Calculated properties

Q: What does r²SCAN give for Sn₈PdCa₂ (P4/mmm)?
A: The E_f is -0.31 eV/atom.

Q: What does r²SCAN give for B2SO6 (Ibam)?
A: The effective mass of holes in the c direction is 2.1 m_e, the hole mass along the a-axis is 2.7 m_e and the m*h,b is 3.9 m_e.

Q: What does r²SCAN give for CuHoS₂ (Pnma)?
A: The m*h,b is 0.69 m_e, the effective mass of holes in the c direction is 1.4 m_e and the hole mass along the a-axis is 2.1 m_e.

Q: What does GW (G₀W₀@r2SCAN) give for zinc silicate-III (Pnma)?
A: The computed smallest direct gap is 5.81 eV, the quasiparticle weight at the valence band maximum is 0.79, the Z factor at the conduction band edge is 0.85, the computed Eg^SOC is 5.81 eV and the computed smallest same-k valence-to-conduction gap with SOC is 5.81 eV.
Experimentally, Zn2SiO4 (willemite, R-3) has a band gap of 5.4 eV.